{"formula": "(111) IrBa₂O₄ surface", "sg": "C2", "xc": "r²SCAN", "remark": "may be polar", "surface energy [J/m2]": 0.70}
{"formula": "NaBeSb", "sg": "P63/mmc", "xc": "HSE06", "theoretical least direct gap [eV]": 2.13}